Computed values

trigonal ordered In0.5Ga0.5N (space group P3m1) / r2SCAN meta-GGA / volume: 13 Å³/atom
monoclinic ordered Sc0.5Ga0.5N (space group C2/m) / r2SCAN meta-GGA (remark: doubtful: it includes the strain energy of another functional's geometry) / formation energy: -1.2 eV/atom